Calculated properties

Task: estimate the harmonic transition-state theory on r2SCAN+rVV10//rev-vdW-DF2 result for the reaction BH<sub>3</sub>* + Cl* → BH<sub>2</sub>* + HCl* on the Rh(111) surface (remark: the same calculation in rev-vdW-DF2 missed its lab check on barriers; probably too high; only an estimate, as no saddle converged; the slab's lower magnetic state isn't used).
Answer: log10 of the forward rate constant in s⁻¹ (200 °C, per site at unit coverages) -3.0, log10 of the forward rate constant in s⁻¹ (300 °C, per site at unit coverages) 0.3, log10 of the forward rate constant in s⁻¹ (400 °C, per site at unit coverages) 2.6 and log10 of the backward rate constant in s⁻¹ (300 °C, per site at unit coverages) 11.8

Task: estimate the RPBE result for the junction of face-centered cubic copper (111) and hexagonal close-packed ruthenium (0001) (listed from the bottom up, matched at 13:12 surface cells, strained by up to 1.4%, each crystal's close-packed rows turned from the last one's by 16°) (remark: the same calculation in r2SCAN missed its lab check; an idealized interface).
Answer: work of adhesion (between the lower Cu and the upper Ru) 2.57 J/m²

Q: What does r2SCAN-D4//ωB97X-D3(BJ) give for the gas-phase ion-pair formation e⁻ + Ca(allyl)2 → Ca(allyl)⁺ + allyl⁻ + e⁻ (remark: not checked against measurements)?
A: The thermochemical threshold energy at 0 K is 7.28 eV.

Q: What does PBEsol give for a single Mo adatom on Ru(0001) with Bi in a quarter of its top layer (remark: the same calculation in r2SCAN+rVV10 missed its lab check on metal adatoms; the adatom is metastable, as it's lower once it enters or rearranges the surface; the clean slab's structure differs between functionals; the added element's arrangement is assumed)?
A: The adsorption energy from the free atom (negative if bound) is -5.559 eV.